| compound | symmetry | theory | remark | result |
|---|---|---|---|---|
| TmMg2 | I4/mmm | DFT-r2SCAN | 4f moments left out | magnetic moment 0.05 Bohr magnetons per atom |
| GaCrRh2O6 | C2/c | DFT-HSE06 | - | largest site-resolved magnetic moment 2.44 μB; saturation magnetic polarisation J_s 0.00 T; E(lowest non-FM order) − E(FM) -29 meV per magnetic atom |
| HfNb3C3 | I4132 | DFT-r2SCAN | - | V/N 13.0 Å^3/atom |
| Sc2GaC MAX phase | - | DFT-r2SCAN | - | density 4.13 g cm⁻³; formation energy with respect to competing phases 70 meV/atom; cohesive energy (E_coh) 5.25 eV/atom; electronic density of states at the Fermi level N(E_F) 0.56 per eV per atom |
| RbBaZrNbO6 | F-43m | DFT (LDA) | - | ionisation energy of a hydrogen-like donor 1.3 meV; donor Bohr radius 50.6 Å; static dielectric constant for point-charge screening 103.7 |
| MnInGa2O6 | P-1 | DFT-HSE06 | - | formation energy from the elements -1.85 eV/atom |
| Ti2CuO | P4/nmm | DFT-r2SCAN | - | modulus of elasticity in shear 79 GPa; Young's modulus E 208 GPa |
| Ag2BiCuAl4O12 | Immm | DFT-r2SCAN | - | modulus of elasticity in shear 136 GPa; Young's modulus E 338 GPa |
| Bi8InSe12 | P-3m1 | r2SCAN+rVV10 | - | magnetic moment 0.00 Bohr magnetons per atom |
| HfTa7Pt8Ga8 | F-43m | DFT-r2SCAN | - | magnetic moment 0.00 Bohr magnetons per atom |
| Zn7Ge(SH)8Cl8 | P1 | DFT-HSE06 | - | calculated band gap 4.43 eV |
| CuVF6 | P-1 | DFT-r2SCAN | - | V/N 12.1 Å^3/atom |